Ag2AlInCl8 [P-1]; PBE+D3(BJ); effective mass of electrons: 0.58 m_e
hcp Ir [P63/mmc], (10-10) surface, 11.9 Å film; PBE; D(E) averaged from about 0.2 eV below to about 0.2 eV above EF: 1.422 states/eV per atom